## Ti6Au2ON [Fm-3m]
DFT-r2SCAN results
reflectance at a wavelength of 450 nm: 48 %
reflectance at a wavelength of 550 nm: 56 %
reflectance at a wavelength of 633 nm: 54 %
reflectance at a wavelength of 650 nm: 54 %